rhombohedral Pt₃NiO₈ [R3̄m, #166], two-dimensional crystal, 2 monolayers by rVV10 => mean electron effective mass 2.71 m_e